DFT results

| Formula | Symmetry | Case | Theory | min. Zn-Se distance at max. stress (neighbors defined at zero strain) [angstrom] | max. Zn-Se interatomic distance at max. stress (zero-strain neighbor list) [angstrom] |
|---|---|---|---|---|---|
| cubic ZnSe | F-43m, cubic | fully relaxed (111)[11-2] shear deformation | r2SCAN | 2.43 | 2.63 |